Simulation summary

* GeBiSbTe₄ in R3m, -0.8% biaxial strain in the (0001) plane: rVV10 strain normal to the (0001) plane 0.751 %
* VZrN$_{2}$ in P4/mmm, 2.5 GPa: r²SCAN density of states within about 0.2 eV of the Fermi level 0.403 states/eV per atom, spin polarisation near the Fermi level 45.43 %, largest spin moment on one atom 1.790 μB